According to PBEsol, Pca2₁ ZrO$_{2}$ with 12.5% Ce on the cation sites (fully relaxed (zero stress), one Zr$_{28}$Ce$_{4}$O$_{64}$ SQS realization, single ferroelectric domain, Voigt axes 1 ∥ long lattice vector and 3 ∥ P counted from fluorite) (remark: not checked against measurements) has an elastic tensor component C$_{44}$ of 76 GPa, an elastic tensor component C$_{55}$ of 73 GPa and an elastic tensor component C$_{66}$ of 105 GPa. According to ωB97M-V//ωB97X-D3(BJ), gaseous WCl2Br2 (name: dibromodichlorotungsten) (remark: not checked against measurements) has a VIE of 8.33 eV, an adiabatic ionization energy (AIE) of 8.11 eV, a vertical EA of 1.79 eV, an adiabatic electron affinity (AEA) of 2.39 eV and a vertical detachment energy of the anion of 2.95 eV.